DFT results

- zinc-blende Si0.5Ge0.5, Mn_Si, an ordered alloy, charge -1, spin 2, about Cs symmetry, nucleus: Ge with 3 Si at 2.36 to 2.40 Å and 1 Mn at 2.47 Å, 2.47 Å from the atom with the most spin, mean of 2 alike: HSE06 (remark: may be spin-contaminated; the isotropic part lacks core polarization) ⁷³Ge A-tensor principal component with the smallest absolute value 7.49 MHz, germanium-73 hyperfine tensor eigenvalue with the middle absolute value 7.59 MHz, largest-magnitude principal value of the ⁷³Ge hyperfine tensor 10.2 MHz
- diamond-cubic Ge [Fd-3m], vacancy of Ge next to interstitial H, at the measured lattice, charge -2, spin 1/2, about Cs symmetry, nucleus: Ge with 4 Ge at 2.45 to 2.49 Å, 4.31 Å from the atom with the most spin, mean of 2 alike: HSE06 (remark: probably depends on the cell's size; sensitive to the k-mesh; the isotropic part lacks core polarization) ⁷³Ge A-tensor principal component with the smallest absolute value -6.99 MHz, germanium-73 hyperfine tensor eigenvalue with the middle absolute value -7.29 MHz, largest-magnitude principal value of the ⁷³Ge hyperfine tensor -13.6 MHz
- rutile GeO2, Mn_Ge, charge -1, spin 2, about D2h symmetry, nucleus: Ge with 6 O at 1.81 to 1.92 Å, 3.45 Å from the atom with the most spin, mean of 4 alike: HSE06 (remark: the isotropic part lacks core polarization) ⁷³Ge A-tensor principal component with the smallest absolute value -1.74 MHz, germanium-73 hyperfine tensor eigenvalue with the middle absolute value -1.79 MHz, largest-magnitude principal value of the ⁷³Ge hyperfine tensor -2.08 MHz